Simulation summary

crystal  space group  case  functional  remark  result
alpha-aluminum(III) oxide  R-3c  Ta_Al, in its lowest form at each charge  r2SCAN  not checked against measurements  minimum principal component of the elastic dipole tensor, charge state +2, Fermi level at the valence band maximum (positive for expansion) 10.5 eV; second-largest principal value of the elastic dipole tensor P_ij at q = +2 with the Fermi level at the valence band edge (positive sign for expansion) 10.5 eV; maximum principal elastic dipole, charge +2, E_F − E_VBM = 0 (positive for expansion) 26.2 eV
ZrCp(NMe2)3 adsorbed on bare MgO(100)  -  coverage 0.71 per nm², intact  r2SCAN+rVV10  a bond of the surface opens  Bader charge on the adsorbate (net, positive for electron loss) -0.26 e; vacuum-level change caused by the adsorbate 0.04 eV
a-InGaZnO4  -  O atom (bonded to 1 In, 1 Ga and 1 Zn; 2.72 Å from the defect) at an O vacancy holding one H (charge +1; as H on metal; the missing O was bonded to 1 In, 1 Ga and 1 Zn; nearest metals Ga at 2.0 Å, In at 2.3 Å, Zn at 2.5 Å, Ga at 2.8 Å and Ga at 3.2 Å)  HSE06 on r2SCAN geometries  such values missed their lab check; a learned potential made the glass  NQCC C_Q for ¹⁷O 6.42 MHz
gas-phase reaction Al(EtCp)(CH3)2 → Al(EtCp)(CH3) + CH3  -  -  a collision-limit estimate on PBE0-D3(BJ) with Lindemann falloff  not checked against measurements  lg(k_upper / s⁻¹) at 300 °C, 100 Pa of N2 -10.0
Mo(110) (clean surface)  -  reaction [C4H7O]* + Mo(CO)6 → [C4H7O]Mo(CO)5* + CO at a full inhibitor layer of butanal (bound by butanal → C4H7O* + ½ H2; 5.9 per nm²), less one molecule per cell,, 1.54 nm² cell  optB88-vdW//r2SCAN+rVV10  not checked against measurements; the separated products may be too high  reaction energy to the fully separated products, referenced to the separated reactants 1.98 eV
clean Si(111)-2×2 with adatoms  -  gain peak (mostly the Si-H stretch of SiH bonded to four Si) in the infrared difference spectrum (after less before, reacting groups only, field normal to the surface, 20 cm-1 line width) of the step SiH3CH3(g) → SiH2CH3* + H* (at an adatom and the nearest rest atom (bare Si and bare Si)), 1.5 nm² cell  r2SCAN+rVV10  not checked against measurements; this method's intensities are noisy on Si and Ge, and weak ones by twofold or more; the product may have lower forms  height-matched single-line IR intensity gained per simulation cell 51 km/mol
a-Si3N4 [4.3 NH2 + 4.3 NH per nm²] in comparison with a-SiO2 [4.1 OH per nm²]  -  initial uptake of MoCl5 after the inhibitor trimethoxy(propyl)silane (100 Pa; a full layer wherever it stays), precursor at 10 Pa  transition-state theory on HSE06-D3(BJ)//r2SCAN+rVV10 (no better than guessing on published processes)  r2SCAN+rVV10 missed its lab check on sticking probabilities; first steps on ideal surfaces, not a film's selectivity; one patch of a glass that a learned potential made; the slab has a lower form; this approach missed its lab check on selectivity; uptake on Si3N4 may be too high; uptake on SiO2 may be too low  log10 of the uptake selectivity for Si3N4 over SiO2 (ratio of rates) at 250 °C 0.3; log10 of the uptake selectivity for Si3N4 over SiO2 (ratio of rates) at 400 °C 1.1; log10 of the uptake selectivity for Si3N4 over SiO2 (ratio of rates) at 550 °C 1.6
TiSi2  Fddd  Sc on Ti's site at the stacking fault on (001), with a shift of 1/4[110], axes b < a < c  RPBE on r2SCAN geometries  not checked against measurements  segregation energy at the site closest to the fault plane (negative = bound) -0.025 eV; segregation energy at the lowest-energy site near the fault (negative = bound) -0.048 eV